Computed values

Task: estimate the DFT-PBE result for Ga2AlNAs2 (Imm2).
Answer: formation energy -0.27 eV/atom

Q: What does PET-OMat-S (machine-learned potential) give for zirconium silver germanide (Zr3Ag4Ge2) (P-62m)?
A: The formation energy is -0.33 eV/atom.

Q: What does MACE-MPA-0 (machine-learned potential) give for Fe6CoPtNi2 intermetallic (P4mm)?
A: The formation energy is -0.03 eV/atom.

Task: estimate the DFT-PBEsol result for Al6PAs2Sb3 (P3m1).
Answer: formation energy -0.25 eV/atom

Task: estimate the DFT (LDA) result for Mg2SnTiO6 (Pmm2).
Answer: formation energy -2.54 eV/atom

Q: What does DFT-PBEsol give for ZnTe (P63mc)?
A: The formation energy is -0.40 eV/atom.
In experiments on ZnTe (F-43m), the formation enthalpy is -119.3 kJ/mol, or -0.6182 eV/atom (298 K).

Task: estimate the DFT (LDA) result for indium gallium antimonide (In2GaSb3) (P3m1).
Answer: formation energy -0.11 eV/atom

Q: What does DFT (LDA) give for bismuth gallium oxide (BiGaO3) (I4/mcm) (remark: doubtful: it includes the strain energy of another functional's geometry)?
A: The formation energy is -1.74 eV/atom.

Task: estimate the rev-vdW-DF2 result for niobium molybdenum sulfide (NbMoS4) (Cm).
Answer: formation energy -1.14 eV/atom

Task: estimate the PW91 result for lutetium niobate (LuNbO4) (P-4m2) (remark: doubtful: it includes the strain energy of another functional's geometry).
Answer: formation energy -2.98 eV/atom

Q: What does PW91 give for Au2Cu2In3Sn (Pmm2) (remark: doubtful: it includes the strain energy of another functional's geometry)?
A: The formation energy is -0.09 eV/atom.

Task: estimate the DFT-PBEsol result for tantalum chromium carbide (Ta4CrC5) (R-3m).
Answer: formation energy -0.50 eV/atom